## N2OSiTi (Cc)
vdW-DF-C09 results
harmonic mean of the directional hole effective masses: 2.035 mₑ

## Ga3O6Y (R3), -3% biaxial (0001) strain at constant perpendicular cell length
DFT-PBE results
remark: doubtful
harmonic mean of the directional hole effective masses: 3.270 mₑ
energy difference ΔE with respect to the unstrained lattice: 29.69 meV/atom

## AuCu3O2 (R-3m)
r²SCAN+D4 results
harmonic mean of the directional hole effective masses: 0.390 mₑ

## GeHfN2 (R-3m)
rVV10 results
harmonic mean of the directional hole effective masses: 0.256 mₑ

## moschelite (HgI), at 3 gigapascals
r²SCAN+D3(BJ) results
harmonic mean of the directional hole effective masses: 0.370 mₑ

## Ga5Al3Se6S2 (P3m1), +2% biaxial strain in the (0001) plane, other dimensions held
DFT (LDA) results
harmonic mean of the directional hole effective masses: 0.224 mₑ

## SnGeS2 (P4mm)
DFT-PBE results
remark: doubtful: the gap is so narrow that the bands may be inverted
harmonic mean of the directional hole effective masses: 0.402 mₑ

## Bi2Sb2Se3STe2 (R3m)
PBE+D3(BJ) results
harmonic mean of the directional hole effective masses: 0.146 mₑ
energy relative to the Pm ordering: -1.636 meV/atom

## Cl2Mg (P42/mnm), +2% equibiaxial strain in (001)
PBE+D3 results
harmonic mean of the directional hole effective masses: 1.586 mₑ
energy difference ΔE with respect to the unstrained lattice: 3.448 meV/atom
average of the two in-plane principal stresses (tension taken as positive): 1.181 GPa

## RbNaHI (P4mm)
revPBE results
remark: doubtful
harmonic mean of the directional hole effective masses: 2.390 mₑ

## In2LaN5Sc2 (R3m)
DFT-PBE results
harmonic mean of the directional hole effective masses: 0.615 mₑ

## ordered Mg0.5Cd0.5Te (P3m1)
DFT-PBE results
harmonic mean of the directional hole effective masses: 0.299 mₑ